| crystal | symmetry | functional | theoretical density [g/cc] | average nearest-neighbor distance ⟨dNN⟩ [angstrom] | unit-cell parameter a [angstrom] | avg. NN distance at the Ag site (8 neighbors) [angstrom] |
|---|---|---|---|---|---|---|
| TiAgCuSn | F-43m | DFT-r2SCAN | 8.352 | 2.795 | 6.454 | 2.795 |